Ge2NbSc2Ti in No. 115 / DFT-r2SCAN / ab-plane electron-phonon resistivity at 300 K 55.11 micro-ohm cm / c-axis electron-phonon resistivity at 300 K 85.66 micro-ohm cm / λep 0.304 / average distance an electron travels between collisions at 300 K 3.661 nm
CaO4Zn3 in No. 215 / DFT-r2SCAN / computed VBM–CBM gap 1.93 eV
CRhV2 in No. 160 / DFT-HSE06 / computed VBM–CBM gap 0.00 eV
ordered AlP0.5Sb0.5 in No. 160, at 2 GPa / DFT (LDA) / V/N 23.3 A^3/atom